First-principles data

compound, symmetry, case, functional, remark, result, experiment
monoclinic Li2ZrO3, C2/c, -3% biaxial strain in the (001) plane, GGA-PBE, -, "energy relative to the unstrained cell 13.97 meV/atom; mean in-plane stress, positive in tension -7.182 GPa", -
Pt3NiCu8, Pmmm, "uniaxial ε_[100] = +1.5%, ε⊥ = 0", r²SCAN+rVV10, -, density of states within about 0.4 eV of the Fermi level 0.555 states/eV per atom, -
MgZnSiO4, Imma, -, GGA-PBEsol, -, formation energy -2.45 eV per atom, -
AlYLu2O6, R32, -, GGA-PBEsol, -, lattice constant a 5.543 Å; lattice constant c 14.61 Å; density 7.199 g/cm³; mean distance to the nearest neighbour 1.971 Å, -
ordered In0.5Ga0.5Se, -, "ultrathin sheet, under an in-plane biaxial strain of -0.75%", rev-vdW-DF2, -, mean electron effective mass 0.16 electron masses, -
In2ZnSnO4, P-3m1, -, MACE-MPA-0 (machine-learned potential), doubtful: it relaxed to a cell whose proportions differ from the given one's by over 8%, shear modulus (Hill average) 14.31 GPa; Young's modulus (Hill average) 37.85 GPa; elastic constant C11 118.8 GPa; elastic constant C12 47.27 GPa; elastic constant C13 4.71 GPa; elastic constant C33 37.73 GPa, -
HfZrVN3, I4mm, -, MACE-MPA-0 (machine-learned potential), -, volume 11.1 Å³ per atom, -
RbV2O5, Pmmn, -, SevenNet-l3i5 (machine-learned potential), -, lowest optical phonon at the zone centre (negative if imaginary) -404.5 cm⁻¹, -
Ba3ZrHf2O9, Cmmm, using the Ba3ZrTi2O9 cell parameters, GGA-PBE, -, computed smallest direct gap 3.678 eV, -
AgCu5I6, Pm, -0.75% uniaxial deformation along [010], GGA-PBE, -, mean electron effective mass 0.15 electron masses, -
beta-GaS, P63/mmc, on the lattice of GaSe, TASK, -, computed smallest direct gap 2.059 eV, "unstrained GaS (P63/mmc): smallest direct gap 2.8 eV (298 K, approximate one-photon absorption edge)"
GaAlPBi, Pmm2, -, GGA-PBE, -, density 5.277 g/cm³; mean distance to the nearest neighbour 2.523 Å; lattice constant a 4.189 Å; lattice constant b 4.207 Å; lattice constant c 6.011 Å; mean distance from the P site to its 4 nearest neighbours 2.466 Å, -
MnPtAl4, I4/mmm, -, SevenNet-0 (machine-learned potential), -, formation energy -0.50 eV per atom, -
B2 CoGa, Pm-3m, -, WC, -, density of states within about 0.2 eV of the Fermi level 0.601 states/eV per atom; mean Fermi velocity 2.598 10⁵ m/s, -
AlBP2, P3m1, -, PBE+D3, -, computed smallest direct gap 1.255 eV, -
SrCaNi5Zn5, Cmm2, +1.5% uniaxial deformation along [100], TPSS, -, "density of states within about 0.4 eV of the Fermi level 0.544 states/eV per atom; energy relative to the unstrained cell 0.028 meV/atom; uniaxial stress, positive in tension 1.671 GPa", -